Simulation summary

amorphous indium-gallium oxide (3:1 In:Ga), 18 Ga atoms, defect-free, quenched sample 4
functional: r2SCAN
remark: not checked against measurements; a learned potential made the glass
mean initial-state Ga 1s binding-energy shift (of the 10 bonded to 4 O, relative to the mean of all): 0.05 eV
mean initial-state Ga 1s binding-energy shift (of the 7 bonded to 5 O, relative to the mean of all): -0.09 eV